formula, space group, method, B_0 (RPA) [GPa]
LaMg2Ni, Cmcm, the RPA on the bulk modulus (on r2SCAN's orbitals), 62.2
AgCdAlTe3, Cm, the RPA on the bulk modulus (on r2SCAN's orbitals), 47.4
In3GaSb4, P-43m, the RPA on the bulk modulus (on r2SCAN's orbitals), 19
In4SbAs3, P-43m, the RPA on the bulk modulus (on r2SCAN's orbitals), 55.4
Heusler ScPd2Sn, -, the RPA on the bulk modulus (on r2SCAN's orbitals), 141.6
CuAl5S8, F-43m, the RPA on the bulk modulus (on r2SCAN's orbitals), 97.8
Cd2WMoO8, I-4, the RPA on the bulk modulus (on r2SCAN's orbitals), 106
Ag2AlBSe4, I-4, the RPA on the bulk modulus (on r2SCAN's orbitals), 68
Ru4Al3Ge, Pmmm, the RPA on the bulk modulus (on r2SCAN's orbitals), 212
MoRu2, Cmcm, the RPA on the bulk modulus (on r2SCAN's orbitals), 290
AlHf4N3, Pm-3m, the RPA on the bulk modulus (on r2SCAN's orbitals), 194
LiAlTiO4, P4_322, the RPA on the bulk modulus (on r2SCAN's orbitals), 151
Sc4IrAl3, Pmmm, the RPA on the bulk modulus (on r2SCAN's orbitals), 97.4
Bi2MgO6, P4_2/mnm, the RPA on the bulk modulus (on r2SCAN's orbitals), 138
CuZn2GaTe4, I-42m, the RPA on the bulk modulus (on r2SCAN's orbitals), 52.4
CsCl-type RuSi, Pm-3m, the RPA on the bulk modulus (on r2SCAN's orbitals), 266